| formula | case | theory | remark | molecular ΔE_ads (negative for binding) [eV] |
|---|---|---|---|---|
| amorphous SiO2 film surface with an areal OH density of 4.1/nm² | MoO2Cl2 adsorbed on a full inhibitor layer of butanoic acid (bound by nPrCOOH + OH* → C4H7O2* + H2O; 3.4 per nm²), surface cell area 1.45 nm² | r2SCAN+rVV10 | not checked against measurements; one patch of a glass that a learned potential made; the slab has a lower form | -0.79 |